Calculated properties

r2SCAN+rVV10 run on LuScW2N6 (Pc) finished: wavenumber of the lowest optical phonon at the Γ point = 65 cm^-1, max. Gamma-point phonon frequency (incl. LO/TO splitting) = 970 cm^-1
r2SCAN+rVV10 run on tetragonal TlInTe2 (I4/mcm) finished: wavenumber of the lowest optical phonon at the Γ point = 22 cm^-1, maximum vibrational wavenumber = 189 cm^-1
r²SCAN run on Br1 Cu2 Sr2 (P-6m2) finished: wavenumber of the lowest optical phonon at the Γ point = 52 cm^-1, maximum phonon frequency ω_max at the Gamma point (no NAC) = 182 cm^-1
r2SCAN+rVV10 run on gold(III) oxide chloride (P21/c) finished: wavenumber of the lowest optical phonon at the Γ point = 73 cm^-1, max. Gamma-point phonon frequency (incl. LO/TO splitting) = 656 cm^-1
r2SCAN+rVV10 run on Br2 Li1 (I4/mmm) finished: wavenumber of the lowest optical phonon at the Γ point = 9 cm^-1, max. Gamma-point phonon frequency (incl. LO/TO splitting) = 304 cm^-1
r2SCAN+rVV10 run on CrO3 (Cmcm) finished: wavenumber of the lowest optical phonon at the Γ point = 54 cm^-1, max. Gamma-point phonon frequency (incl. LO/TO splitting) = 1105 cm^-1, average polar-mode frequency ⟨ω⟩ = 231 cm^-1
r²SCAN run on Li2 Pd1 Rh2 Zn1 (P-6m2) finished: wavenumber of the lowest optical phonon at the Γ point = 38 cm^-1, maximum phonon frequency ω_max at the Gamma point (no NAC) = 429 cm^-1
r2SCAN+rVV10 run on Br2 Rb1 (C2/m) finished: wavenumber of the lowest optical phonon at the Γ point = 43 cm^-1, max. Gamma-point phonon frequency (incl. LO/TO splitting) = 229 cm^-1
r2SCAN+rVV10 run on Ga3 Ir1 S2 Se1 (Cm) finished: wavenumber of the lowest optical phonon at the Γ point = 106 cm^-1, max. Gamma-point phonon frequency (incl. LO/TO splitting) = 380 cm^-1
r2SCAN+rVV10 run on Cs2 Cu1 P1 Se4 (C2) finished: wavenumber of the lowest optical phonon at the Γ point = 24 cm^-1, max. Gamma-point phonon frequency (incl. LO/TO splitting) = 435 cm^-1
r2SCAN+rVV10 run on beryllium difluoride (I-43m) finished: wavenumber of the lowest optical phonon at the Γ point = 68 cm^-1, max. Gamma-point phonon frequency (incl. LO/TO splitting) = 963 cm^-1
r2SCAN+rVV10 run on LiMgPO4 (Pna21) finished: wavenumber of the lowest optical phonon at the Γ point = 83 cm^-1, max. Gamma-point phonon frequency (incl. LO/TO splitting) = 1163 cm^-1
r2SCAN+rVV10 run on lithium aluminum chloride (I-4) finished: wavenumber of the lowest optical phonon at the Γ point = 70 cm^-1, max. Gamma-point phonon frequency (incl. LO/TO splitting) = 525 cm^-1, average polar-mode frequency ⟨ω⟩ = 166 cm^-1
r2SCAN+D4 run on cinnabar-type mercuric telluride finished: wavenumber of the lowest optical phonon at the Γ point = 22 cm^-1, max. Gamma-point phonon frequency (incl. LO/TO splitting) = 178 cm^-1
r2SCAN+rVV10 run on H2 I1 Li1 Se1 (Pmma) finished: wavenumber of the lowest optical phonon at the Γ point = 43 cm^-1, max. Gamma-point phonon frequency (incl. LO/TO splitting) = 2313 cm^-1
r2SCAN+rVV10 run on Cl4 O1 Rb1 Ta1 (C2) finished: wavenumber of the lowest optical phonon at the Γ point = 47 cm^-1, max. Gamma-point phonon frequency (incl. LO/TO splitting) = 783 cm^-1, average polar-mode frequency ⟨ω⟩ = 155 cm^-1